Compound, Symmetry, Method, Result
GdSO4F, "Pnma, orthorhombic", r2SCAN, "O 2p electron count per atom (filled states) 4.8; oxygen 2p band centre (filled states only, valence band top at zero) -2.68 eV; F 2p electron count per atom (filled states) 5.6; fluorine 2p band centre (filled states only, valence band top at zero) -2.19 eV"
AuAgTi2, "P4mm, tetragonal", r2SCAN, Ti 3d electron count per atom (filled states) 2.9; Ti 3d-band center vs. EF (occupied states) -1.42 eV; Ag 4d electron count per atom (filled states) 9.7; Ag 4d-band center vs. EF (occupied states) -5.35 eV; Au 5d electron count per atom (filled states) 9.6; Au 5d-band center vs. EF (occupied states) -5.22 eV
Bi3Y6As2Te, "C2/m, monoclinic", r2SCAN+rVV10, Y 4d electron count per atom (filled states) 2.0; Bi 6s electron count per atom (filled states) 1.6; Bi 6s-band center vs. EF (occupied states) -11.08 eV; Bi 6p electron count per atom (filled states) 3.9; Bi 6p-band center vs. EF (occupied states) -2.50 eV; As 4s electron count per atom (filled states) 1.5
CuSc2, "Pnma, orthorhombic", r2SCAN, Sc 3d electron count per atom (filled states) 1.9; Sc 3d-band center vs. EF (occupied states) -1.28 eV; Cu 3d electron count per atom (filled states) 9.6; Cu 3d-band center vs. EF (occupied states) -3.43 eV
LaZrTaIr2, I-4m2, r2SCAN, La 5d electron count per atom (filled states) 2.2; La 5d-band center vs. EF (occupied states) -2.27 eV; La 4f electron count per atom (filled states) 0.2; La 4f-band center vs. EF (occupied states) -2.03 eV; Zr 4d electron count per atom (filled states) 3.1; Zr 4d-band center vs. EF (occupied states) -2.73 eV
ZnSr2Si2, "C2/m, monoclinic", r2SCAN, Zn 3d electron count per atom (filled states) 10; Zn 3d-band center vs. EF (occupied states) -7.67 eV; Si 3p electron count per atom (filled states) 3.8; Si 3p-band center vs. EF (occupied states) -2.32 eV
Cu3PdLa3, "Imm2, orthorhombic", r2SCAN, Cu 3d electron count per atom (filled states) 9.7; Cu 3d-band center vs. EF (occupied states) -3.11 eV
InCu4Sc5, "P4/mmm, tetragonal", r2SCAN, In 5p electron count per atom (filled states) 2.6; In 5p-band center vs. EF (occupied states) -2.60 eV
chalcopyrite MgSiN2, -, r2SCAN, "Si 3p electron count per atom (filled states) 1.2; silicon 3p band centre (filled states only, valence band top at zero) -4.04 eV; N 2p electron count per atom (filled states) 4.7; nitrogen 2p band centre (filled states only, valence band top at zero) -2.26 eV"
WYSrKO6, "F-43m, cubic", r2SCAN, "O 2p electron count per atom (filled states) 5.0; oxygen 2p band centre (filled states only, valence band top at zero) -2.04 eV"
Bi2LaCs3O6, "P-3m1, trigonal", r2SCAN+rVV10, "Bi 6s electron count per atom (filled states) 1.4; bismuth 6s band centre (filled states only, valence band top at zero) -8.21 eV; Bi 6p electron count per atom (filled states) 1.8; bismuth 6p band centre (filled states only, valence band top at zero) -2.47 eV; O 2p electron count per atom (filled states) 5.0; oxygen 2p band centre (filled states only, valence band top at zero) -1.25 eV"
C8H2Mn2O6, "R-3, rhombohedral", r2SCAN+rVV10, "O 2p electron count per atom (filled states) 4.8; oxygen 2p band centre (filled states only, valence band top at zero) -5.14 eV"